compound	space group	functional	calculated minimum direct band gap [eV]
K2LiSb	F-43m	DD-RSH-CAM	1.888